formula & space group & theory & result \\
\hline
LiBaLaS3 & Pnma & r²SCAN shifted to the HSE06 gap & refractive index at long wavelengths 2.31; electronic permittivity 5.33; refractive index at 589 nm 2.43; birefringence at long wavelengths 0.021; birefringence at 589 nm 0.030; onset of direct absorption at 1 per μm 3.24 eV \\
La2AuAl6Ge4 & R-3m & DFT (r2SCAN) & shear modulus 47.6 GPa; Young's modulus 120 GPa; Poisson ratio 0.26; density 5.52 g/cm³; hydrostatic bulk modulus 83.0 GPa; universal anisotropy index 0.35 \\
La3Pd5 & P-62m & DFT (r2SCAN) & permittivity at 633 nm (ε1) 5.5; permittivity at 633 nm (ε2) 15 \\
Pt2AuGe4 & R-3m & DFT (r2SCAN) & calculated band gap 0.00 eV \\
FrMnF3 & R-3m & r²SCAN+U & nearest neighbours (Mn–F) 2.11 Å; nearest neighbours (Fr–F) 3.20 Å \\
Hf5CuSb3 & P63/mcm & DFT (r2SCAN) & electrons per atom (filled shells, Hf 5d) 3.3; band centre from the Fermi level (filled shells, Hf 5d) -2.35 eV; electrons per atom (filled shells, Cu 3d) 9.6; band centre from the Fermi level (filled shells, Cu 3d) -3.57 eV; electrons per atom (filled shells, Sb 5s) 1.4; band centre from the Fermi level (filled shells, Sb 5s) -10.70 eV \\
C18H12Cl2N2O4 & P-1 & hybrid DFT (HSE06) & calculated least direct gap 1.82 eV; calculated band gap with spin-orbit coupling 1.71 eV \\
Sr2CmSbO6 & P21/c & r²SCAN shifted to the HSE06 gap & refractive index at long wavelengths 1.92; electronic permittivity 3.68; refractive index at 589 nm 1.95; birefringence at long wavelengths 0.012; birefringence at 589 nm 0.013; Abbe number 41 \\
BaGaSn2 & P21/m & DFT (r2SCAN) & elastic constant (C44) 30.8 GPa; elastic constant (C55) 17.1 GPa; elastic constant (C66) 16.8 GPa; elastic constant (C15) 1.8 GPa; elastic constant (C25) -1.4 GPa; elastic constant (C35) 2.3 GPa \\
FeCo3 & C2/m & DFT (r2SCAN) & magnetisation 2.24 T; spin polarisation at Fermi level -63 % \\
Ac3CuAl2O9 & P-3m1 & DFT (r2SCAN) & distance to the next valence band of its spin 0.15 eV \\
Sr9Cu2Zn4O14 & C2/m & DFT (r2SCAN) & elastic constant (C44) 49.1 GPa; elastic constant (C55) 42.6 GPa; elastic constant (C66) 35.3 GPa; elastic constant (C15) 3.4 GPa; elastic constant (C25) -1.5 GPa; elastic constant (C35) -0.6 GPa \\